formula, theory, remark, reaction energy for separately adsorbed reactants and products [eV]
surface reaction CH3OH* + F* ⟶ CH3O* + HF* on the Ru(0001) slab, r²SCAN+rVV10//rev-vdW-DF2, not checked against measurements, 0.18